Calculated properties

Q: What does HISS give for tetragonal Ir5Al4Ge [P4/mmm] (+2% [110] uniaxial strain)?
A: The DOS near EF (about ±0.2 eV) is 0.188 states/eV per atom, the strain energy is 5.180 meV atom⁻¹ and the uniaxial normal stress (compression negative) is 6.075 GPa.

Q: What does PBEsol give for hexagonal InTi5 [P-6m2] (at p = 10 GPa)?
A: The DOS near EF (about ±0.2 eV) is 0.956 states/eV per atom.

Q: What does r2SCAN-L give for MoMnIrNi [Pmmm] (remark: doubtful)?
A: The DOS near EF (about ±0.2 eV) is 0.548 states/eV per atom, the average Fermi velocity is 3.857 10⁵ m/s, the spin polarization ratio near the Fermi energy is -21.98 % and the maximum local spin moment is 2.648 μB.

Q: What does BEEF-vdW give for orthorhombic Ta3Rh5 [Cmmm] ((001) in-plane biaxial strain of -0.8%)?
A: The DOS near EF (about ±0.2 eV) is 0.864 states/eV per atom, the strain energy is 1.655 meV atom⁻¹ and the half-trace of the in-plane stress tensor (compression negative) is -2.030 GPa.

Task: estimate the WC result for Hf3AuCu2 [P4/mmm].
Answer: DOS near EF (about ±0.2 eV) 1.154 states/eV per atom

Task: estimate the optB86b-vdW result for HfNbN [Cmmm].
Answer: DOS near EF (about ±0.2 eV) 0.553 states/eV per atom

Q: What does optB88-vdW give for tetragonal LaIr2B2N [I4/mmm] (uniaxial ε_[001] = +1.6%, ε⊥ = 0)?
A: The DOS near EF (about ±0.2 eV) is 0.192 states/eV per atom, the strain energy is 3.401 meV atom⁻¹ and the uniaxial normal stress (compression negative) is 5.475 GPa.

Task: estimate the r2SCAN+SOC result for tetragonal Zr3Mo [P4/nmm] (remark: doubtful).
Answer: DOS near EF (about ±0.2 eV) 1.425 states/eV per atom

Task: estimate the HSE06 result for tetragonal MgZr3 [I4/mmm].
Answer: DOS near EF (about ±0.2 eV) 0.585 states/eV per atom and average Fermi velocity 2.810 10⁵ m/s

Q: What does LDA give for Zn6In2N [Fm-3m] (remark: doubtful: the k-mesh, or the interpolation on it, may be too coarse)?
A: The DOS near EF (about ±0.2 eV) is 0.231 states/eV per atom.

Q: What does N12-SX give for trigonal Hf2TiSe3Te3 [P3m1] (at p = 1.5 GPa)?
A: The DOS near EF (about ±0.2 eV) is 0.165 states/eV per atom.

Task: estimate the r2SCAN+SOC result for A15 V3Ge.
Answer: DOS near EF (about ±0.2 eV) 1.409 states/eV per atom